Calculated properties

- Ag2MnSnS4 (space group I-4, #82): r2SCAN density 4.55 g/cm³, energy above competing phases -4 meV/atom, cohesive energy 3.54 eV/atom [measured: Ag2MnSnS4 (agmantinite, orthorhombic, Pmn21): density = 4.574 g/cm³ (natural mineral, from X-ray cell)]
- AcRh6Sn4 (space group P-6m2), (10-10) surface: r2SCAN surface energy 1.5 J/m²
- CaPrSi3 (space group Cmcm, #63): r2SCAN volume 22 Å³ per atom
- RbScTe2 (space group R-3m): HSE06 computed least direct gap 2.28 eV, computed band gap with spin-orbit coupling 1.32 eV, density 4.68 g/cm³, energy above competing phases -40 meV/atom
- Mg6Ir (space group Cmcm, #63), (100) slab: r2SCAN work function 3.4 eV
- CaCd7O8 (space group P-6m2): HSE06 lattice thermal conductivity along a at 300 K by the Boltzmann equation in HSE06 8.75 W/(m K), lattice thermal conductivity along b at 300 K by the Boltzmann equation in HSE06 8.75 W/(m K), lattice thermal conductivity along c at 300 K by the Boltzmann equation in HSE06 17.26 W/(m K), free path beyond which half of the heat is carried at 300 K by the Boltzmann equation in HSE06 122.8 nm, mean lattice thermal conductivity with one isotope of each element at 300 K by the Boltzmann equation in HSE06 11.79 W/(m K), share of the heat-carrying phonons' scattering that is by four-phonon collisions at 300 K by the Boltzmann equation in HSE06 13.0 %
- Sr2NiSi (space group Pmmn): Meep, on r²SCAN wire-grid extinction ratio at 365 nm 20.9 dB, wire-grid transmittance at 365 nm 66 %
- Na2MgHf(PO4)2(SO4) (space group Cc), (010) surface: r2SCAN surface energy 0.8 J/m²
- FeIrBr6 (space group P-31c, #163): r²SCAN+U+rVV10 largest atomic moment 3.98 μB, magnetisation 0.00 T, lead of parallel spins over the best other order -9 meV per magnetic atom
- La4As3S (space group Cmmm, #65): r2SCAN density 5.87 g/cm³, energy above competing phases 3 meV/atom, cohesive energy 5.43 eV/atom, states at Fermi level 0.26 per eV per atom
- Na2Mn3O7 (space group P-1, #2): r2SCAN energy of formation -2.1 eV per atom
- thortveitite-type dicalcium diarsenate: PBE0 computed band gap 6.5 eV